Simulation summary

FeCo2Ni2 [R3m] by DFT (PBEsol) => lattice parameter a 2.450 Å, cell parameter along the c axis 30.39 Å, ρ 9.181 g cm⁻³, ⟨dNN⟩ 2.450 Å, shortest center-to-vertex distance in the Fe coordination polyhedron 2.450 Å, distance from Fe to its farthest first-shell neighbor 2.499 Å
Mg3BeN2O [P4/mmm] by DFT (r2SCAN) => effective mass of electrons 0.28 m₀
BaYCu2Pb2 [P-3m1] by HSE12s => density of states N(E) averaged over approximately EF ± 0.2 eV 0.376 states/eV per atom
Hf4C3O [Cmmm] by rMS-RPBEl => mean atomic volume 12.3 A^3/atom
Cu2CdSnTe4 [Aem2] by PET-OMAD-S (machine-learned potential) => ΔHf -0.11 eV atom⁻¹
Ba4Se3 [R-3m] by rev-vdW-DF2 (remark: without LO-TO splitting) => highest optical phonon frequency at Γ 139 cm-1
TaNbRu4 [P-3m1] by PET-OMat-S (machine-learned potential) (remark: without LO-TO splitting) => highest optical phonon frequency at Γ 320 cm-1
CaCrBr6 [R-3] by PBEsol+DMFT => theoretical band-gap energy 0.00 eV